Calculated properties

Mg3Au2Zn2P4 in P-3m1
functional: r²SCAN
mean Bader effective charge Q_B of Mg: 1.68 e
mean Bader effective charge Q_B of Au: -0.89 e
mean Bader effective charge Q_B of Zn: 0.65 e
mean Bader effective charge Q_B of P: -1.14 e

triclinic C14H13NO5 in P-1, triclinic
functional: r2SCAN+rVV10
mean Bader basin volume V_Bader of C: 9.6 Å^3
mean Bader basin volume V_Bader of H: 5.5 Å^3
mean Bader basin volume V_Bader of O: 16.1 Å^3
mean Bader basin volume V_Bader of N: 7.0 Å^3

tetragonal TmTe2 in P4/nmm, tetragonal
functional: r2SCAN+rVV10
density of states at the Fermi energy including spin-orbit interaction: 0.15 per eV per atom

orthorhombic Np3O8 in Cmmm, orthorhombic
functional: r2SCAN+U
total magnetic moment per atom: 0.0 μ_B/atom

orthorhombic Sr2Ga2Ge3 in Cmcm, orthorhombic
functional: r²SCAN
ε″ (interband, 3 eV): 16
ε″ (interband, 5 eV): 5.8

triclinic Tl2Ag5F12 in P-1, triclinic
functional: r2SCAN shifted to the HSE06 gap
refractive index at 589 nm for light polarized at 32° to a: 2.03
589 nm refractive index for polarization 39° off the c-axis: 2.09
589 nm refractive index along an indicatrix axis inclined at 26° to b: 3.08

tetragonal BaAg3Si in I4mm, tetragonal
functional: r²SCAN
mean Bader basin volume V_Bader of Ba: 26.2 Å^3
mean Bader basin volume V_Bader of Ag: 23.1 Å^3
mean Bader basin volume V_Bader of Si: 20.4 Å^3

CdPtF6 in R-3
functional: r²SCAN
incompressibility: 33 GPa

MnRhP in P-62m
functional: r²SCAN
orbital-resolved DOS at E_F for Mn 3d (eV⁻¹ per Mn atom): 0.27
orbital-resolved DOS at E_F for Rh 4d (eV⁻¹ per Rh atom): 0.31
orbital-resolved DOS at E_F for P 3p (eV⁻¹ per P atom): 0.16

CsSc(SO4)2 in P-3m1
functional: r²SCAN
mean Bader basin volume V_Bader of Cs: 36.2 Å^3
mean Bader basin volume V_Bader of Sc: 8.3 Å^3
mean Bader basin volume V_Bader of S: 3.5 Å^3
mean Bader basin volume V_Bader of O: 17.0 Å^3

tetragonal Sr2Au3ZnIn4 in P-4m2, tetragonal
functional: r²SCAN
Au–In nearest-neighbor distance: 2.71 Å
Zn–In nearest-neighbor distance: 2.74 Å
Sr–In nearest-neighbor distance: 3.54 Å

orthorhombic Mo4P3 in Pnma, orthorhombic
functional: r²SCAN
mean Bader effective charge Q_B of Mo: 0.72 e
mean Bader effective charge Q_B of P: -0.97 e

monoclinic RbCr3O5 in C2/m, monoclinic
functional: HSE06
size of the largest magnetic moment inside any chromium atomic sphere: 2.48 Bohr magnetons

rhombohedral ScHf2Zr in R3m, rhombohedral
functional: r²SCAN
ε″ (interband, 3 eV): 13
ε″ (interband, 5 eV): 7.8

orthorhombic Nb2Pt3 in Immm, orthorhombic
functional: r²SCAN
L* (CIELAB colour): 78
a*: 2
color parameter b*: 1
CIELAB chroma: 2

monoclinic NdS2 in P21/c, monoclinic
functional: r²SCAN
electron effective mass along [001]: 0.32 m_e
electron effective mass along the b axis: 0.34 m_e
m_e*[100]: 0.59 m_e